GaN(0001) with an Cl to top-Ga ratio of 3:4, one impact of a neutral 25 eV Ar atom, normal incidence, aimed 0.1 Å from the highest Ga atom, on a line passing 1.78 Å from an Cl 1.8 Å above the top and 1.85 Å from an Cl 1.8 Å above the top, slab at 0 K by r²SCAN molecular dynamics (remark: the total energy wasn't well conserved; one trajectory, not a mean) → highest recoil energy among the slab's nitrogen atoms 0.78 eV, highest recoil energy among the slab's gallium atoms 6.70 eV, highest recoil energy among the slab's chlorine atoms 3.09 eV